Relaxed structures from a DFT study of the gas-phase protolysis Ti(CH3O)Cl3 + CH3OH → Ti(CH3O)2Cl2 + HCl

They can include metastable forms and fragments. Learned potentials proposed many of the starting structures.

The reactants' complex (2 C, 3 Cl, 7 H, 2 O and 1 Ti atoms, singlet), relaxed in ωB97X-D3(BJ):
15
pbc="F F F"
Ti 0.073 0.258 -0.217
C 0.321 0.743 -3.211
H 0.369 1.771 -3.6
H 1.131 0.141 -3.653
H -0.654 0.293 -3.459
O 0.473 0.768 -1.815
Cl 0.287 2.174 0.882
Cl -1.886 -0.637 -0.904
Cl 1.732 -1.173 0.14
C -0.055 -0.649 2.922
H 0.602 -1.529 2.865
H 0.552 0.255 3.057
H -0.764 -0.743 3.758
O -0.778 -0.476 1.695
H -1.404 -1.194 1.541
